DFT results

the reaction CH3CH2I* → C2H5* + I* on Ru(0001) precovered with 0.6 cymene per nm², 1.59 nm² cell, cymene: p-cymene; optB88-vdW//rev-vdW-DF2 (remark: the same calculation in rev-vdW-DF2 missed its lab check on clean surfaces' barriers; any barrier to entering the layer is left out); ETS − E(gas-phase reactant) -0.91 eV
reaction Rh(C2H4)2(Cp)* → Rh(C2H4)2* + (Cp)* on Rh(111) precovered with 1.9 (Cp) per nm², cell cross-section 1.57 nm^2; optB88-vdW//rev-vdW-DF2 (remark: the same calculation in rev-vdW-DF2 missed its lab check on clean surfaces' barriers; any barrier to entering the layer is left out; only an estimate, as no saddle converged); ETS − E(gas-phase reactant) -0.27 eV
the reaction Ir(MeCp)(chd)* → Ir(chd)* + (MeCp)* on Ir(211) precovered with 7.7 CO per nm², 1.82 nm² cell, chd: 1,3-cyclohexadiene; r2SCAN+rVV10//rev-vdW-DF2 (remark: the same calculation in rev-vdW-DF2 missed its lab check on clean surfaces' barriers; any barrier to entering the layer is left out); ETS − E(gas-phase reactant) -2.22 eV
loss of one H atom from adsorbed HCHO to the Mo(110) surface, leaving HCO* and H*, at a C₆H₆ precoverage of 1.7 per nm², cell cross-section 1.75 nm^2; RPBE//rev-vdW-DF2 (remark: any barrier to entering the layer is left out); ETS − E(gas-phase reactant) -1.03 eV
the reaction SiH3N(CH3)2* → N(CH3)2* + SiH3* on Si-terminated CoSi2(111) precovered with 1.8 PF3 per nm², 1.12 nm² cell; r2SCAN+rVV10//rev-vdW-DF2 (remark: the same calculation in rev-vdW-DF2 missed its lab check on clean surfaces' barriers; a lower path may have been missed; any barrier to entering the layer is left out); ETS − E(gas-phase reactant) -0.57 eV
H elimination from the cod ligand, Cu(hfac)(cod)* → Cu(cyclo[CH₂CH₂CHCHCH₂CHCHCH])(hfac)* + H*, on Al-terminated θ-CuAl₂(001) at a CH₃ precoverage of 3.8 nm⁻², 1.83 nm² cell, cod: 1,5-cyclooctadiene, hfac: hexafluoroacetylacetonate; r2SCAN+rVV10//rev-vdW-DF2 (remark: the same calculation in rev-vdW-DF2 missed its lab check on clean surfaces' barriers; the surface itself rearranges; the search may have missed a lower arrangement of the layer); ETS − E(gas-phase reactant) -1.65 eV
dissociation of adsorbed Si₃H₈ into SiH₃SiHSiH₃* and H* on the Ru/Si-terminated (110) surface of CsCl-type RuSi at an O precoverage of 12.3 nm⁻², cell cross-section 0.97 nm^2; optB88-vdW//rev-vdW-DF2 (remark: the same calculation in rev-vdW-DF2 missed its lab check on clean surfaces' barriers; the layer has a lower arrangement that the search missed; the barrier may be too high, as the path starts above the reactants' lowest state; the surface itself rearranges; counts from the reactant's rearranged layer; the top may be too high, as its layer is in a higher form than the reactant's; the search may have missed a lower arrangement of the layer; may include a further rebuilding of the surface; a lower path, on which other bonds change too, may exist; any barrier to entering the layer is left out); ETS − E(gas-phase reactant) -0.01 eV
reaction Ti(N(CH3)2)2Cl2* → Ti(N(CH3)2)2Cl* + Cl* on Al-terminated γ-TiAl(110) precovered with 6.6 H per nm², cell cross-section 1.37 nm^2; optB88-vdW//rev-vdW-DF2 (remark: the same calculation in rev-vdW-DF2 missed its lab check on clean surfaces' barriers; counts from the reactant's rearranged layer); ETS − E(gas-phase reactant) -2.18 eV; transition-state energy relative to that on the clean surface, both referenced to the gas phase -0.34 eV
decomposition of adsorbed SiH₂I₂ to adsorbed SiH₂I and adsorbed I on silicon-terminated tetragonal MoSi₂(112) with 5.6 preadsorbed iodine atoms per square nanometer, cell cross-section 1.24 nm^2; optB88-vdW//rev-vdW-DF2 (remark: the same calculation in rev-vdW-DF2 missed its lab check on clean surfaces' barriers; the barrier may be far too high, as the path may not begin at the reactant's lowest pose; the surface itself rearranges; the layer rearranges into a higher form than its reference, and a lower one may exist; the search may have missed a lower arrangement of the layer); ETS − E(gas-phase reactant) 0.75 eV
the reaction SiCl3N(C(CH3)(NCH3))(CH3)* → Me-amd* + SiCl3* on Ni/Si-terminated NiSi(010) (axes b < a < c), Me-amd: N,N'-dimethylacetamidinate; rev-vdW-DF2 (remark: this method missed its lab check; the saddle is mainly another motion than the bond's breaking); ETS − E(gas-phase reactant) -0.58 eV